Simulation summary

Within r²SCAN, Ag5Sn2 intermetallic in C2/m, No. 12 is found to have a theoretical band gap of 0.00 eV.
Within r²SCANh, Zn16Se15Br in Cm, No. 8 is found to have a mean atomic volume of 23.3 Å^3/atom.
Nb18ZnSi6C5 in C2/m, No. 12 (no spin) was studied in r²SCAN, where its ρ equals 7.33 g/cc, its energy of cohesion equals 6.69 eV/atom and its DOS at the Fermi level equals 0.39 per eV per atom.
Within r²SCAN, titanium aluminum nitride (Ti3AlN) in P4/mbm, No. 127 (no spin) is found to have a mean atomic volume of 13.9 Å^3/atom.
M-type holmium tantalate was studied in HSE06 (remark: 4f levels left out), where its theoretical Eg^dir equals 5.88 eV.
yttrium bismuth sulfide (Y3BiS6) in P2_1/m, No. 11 was studied in r²SCAN, where its mean atomic volume equals 22.4 Å^3/atom.
tungsten trioxide in P2_1/c, No. 14 was studied in r²SCAN+U, where its B0 equals 48 GPa.
The (0 1 -1) surface of Cu2ZnSnSeS3 in P1, No. 1 was studied in r²SCAN, where its surface energy σ equals 0.45 J/m2.